DFT results

PtGeSe (Pca21), P on Se's site, in the growth that favours it most / r²SCAN with HSE06 band edges / formation energy with Fermi level at valence band top (charge 0): 1.00 eV / formation energy with Fermi level at valence band top (charge -1): 1.00 eV
orthorhombic La4SiO8 (Pnma), O-site C (CO), Wyckoff 4c, x = 0.34, y = 0.25, z = 0.76, in the chemical potential limit that most favors the defect / r²SCAN with HSE06 band edges (remark: further charges may be stable) / formation energy with Fermi level at valence band top (charge +4): -6.92 eV / formation energy with Fermi level at valence band top (charge +3): -4.62 eV / formation energy with Fermi level at valence band top (charge +2): -1.87 eV / formation energy with Fermi level at valence band top (charge 0): 3.40 eV / formation energy with Fermi level at valence band top (charge -1): 6.13 eV / formation energy with Fermi level at valence band top (charge -2): 9.62 eV